tin platinum telluride Sn3PtTe8 (No. 12) by LDA => theoretical band-gap energy 0.00 eV
CuPt-ordered GaInSb2 (No. 160) by PBE => lowest optical phonon frequency at Γ (imaginary shown as negative) 36.23 1/cm
molybdenum gallium arsenide MoGaAs (No. 107) by r2SCAN => density of states N(E) averaged over approximately EF ± 0.2 eV 0.165 states/eV per atom, mean Fermi velocity ⟨vF⟩ 3.689 10⁵ m/s
YPbPS (P4/mmm) by PBE => lowest optical phonon frequency at Γ (imaginary shown as negative) 60.65 1/cm
rubidium copper selenide Rb5CuSe3 (No. 189) by PBE => volume per atom 41.4 Å3/atom
AlB2-type B2Hf, +2.4% biaxial strain in the (0001) plane by r2SCAN => density of states N(E) averaged over approximately EF ± 0.2 eV 0.106 states/eV per atom, energy relative to the unstrained structure 20.90 meV per atom, mean in-plane stress σ∥ (positive = tensile) 13.61 GPa
Na2YAuCl6 (Fm-3m) by WC => theoretical band-gap energy 2.13 eV
indium gallium selenide In3GaSe4 (No. 156), +1% uniaxial strain along [1-100] by PBE+D3(BJ) => theoretical band-gap energy 0.25 eV